First-principles data

DFT (r2SCAN) predicts that SrPuN2 (space group R-3m) has a sizes of spin moments (with spin-orbit coupling, Pu) of 3.59 μB, a sizes of spin moments (with spin-orbit coupling, N) of 0.18 μB and a net spin moment (with spin-orbit coupling) of 3.85 μB per formula unit. DFT (r2SCAN) predicts that Mg5MnPt6 (space group Immm) has a sizes of spin moments (with spin-orbit coupling, Mn) of 4.10 μB. r2SCAN+U predicts that KPuO4 (space group C2/c) has a sizes of spin moments (with spin-orbit coupling, Pu) of 0.92 μB. DFT (r2SCAN) predicts that Ca3PaPu2N6 (space group C2/m) has a sizes of spin moments (with spin-orbit coupling, Pu) of 3.81 μB and a net spin moment (with spin-orbit coupling) of 8.69 μB per formula unit.